{"compound": "orthorhombic Os3IrB4", "space_group": "Pmm2", "method": "r²SCAN", "net magnetic moment [μB per atom]": 0.00}
{"compound": "cubic InCl", "space_group": "Fm-3m", "method": "r²SCAN+rVV10", "net magnetic moment [μB per atom]": 0.00}
{"compound": "tetragonal CeFe2Ge2", "space_group": "I4/mmm", "method": "r²SCAN", "largest atomic moment [μB]": 2.83, "magnetisation [T]": 0.82, "size of the spin polarisation at Fermi level [%]": 13, "lead of parallel spins over the best other order [meV per magnetic atom]": 28}
{"compound": "BaPbTi2O6", "space_group": "R3m", "method": "r²SCAN", "density [g/cm³]": 6.96, "energy above competing phases [meV/atom]": 6, "cohesive energy [eV/atom]": 6.08}
{"compound": "orthorhombic LiMgPd", "space_group": "Pbam", "system": "treated as non-magnetic", "method": "r²SCAN", "volume [Å³ per atom]": 15.9}
{"compound": "orthorhombic La2Ir2Ga", "space_group": "Cmce", "method": "r²SCAN", "density [g/cm³]": 10.96, "energy above competing phases [meV/atom]": 30, "cohesive energy [eV/atom]": 5.81, "states at Fermi level [per eV per atom]": 0.77}
{"compound": "cubic Ca8H", "space_group": "Fm-3m", "method": "r²SCAN", "calculated band gap [eV]": 0.00}
{"compound": "hexagonal NaBaAl4O6N", "space_group": "P63mc", "method": "r²SCAN", "formation energy [eV per atom]": -2.90}
{"compound": "monoclinic Zn2ThGe4O12", "space_group": "C2/m", "method": "r²SCAN", "calculated band gap [eV]": 3.85}
{"compound": "rhombohedral PbS2", "space_group": "R-3m", "method": "r²SCAN+rVV10", "density [g/cm³]": 6.04, "cohesive energy [eV/atom]": 3.17}
{"compound": "calcium on (110)-oriented silicon capped with 1 atomic layers of BeTe", "method": "GGA-PBEsol", "work of separation [J/m²]": 1.59}
{"compound": "Pd(100) homoepitaxy at 480 K and a deposition rate of 0.1 ML/s", "method": "VASP (PBE)", "terrace barrier [eV]": 0.737, "log10 of the islands per cm²": 12.23, "seed left bare at 1 ML [%]": 24.0, "atoms swapped into the seed [%]": 0.0}
{"compound": "monoclinic Ra2Pt2SiP", "space_group": "P21", "system": "(100)-oriented surface", "method": "r²SCAN", "surface energy [J/m²]": 0.69}
{"compound": "rhombohedral Ca3O(OH)4", "space_group": "R-3m", "method": "vdW-DF-cx", "density [g/cm³]": 2.57, "energy above competing phases [meV/atom]": 9}
{"compound": "VO3 (threefold site) adjacent to Nb and Mg in HfO2 with Δμ(O) = −4 eV", "method": "VASP (PBEsol, Makov-Payne)", "depth of the first electron [eV]": 1.43, "correlation energy U [eV]": 0.453, "binding energy [eV]": 1.64}
{"compound": "4H-SiC", "system": "Sc replacing Si", "method": "the study of a defect (r²SCAN, against HSE06's band edges, with one trapped carrier's self-interaction removed)", "defect's formation energy in mid-gap, under the growth that favours it [eV]": 2.63, "peak of the defect's emission [eV]": 2.16, "defect's classical barrier to capture [eV]": 3.56}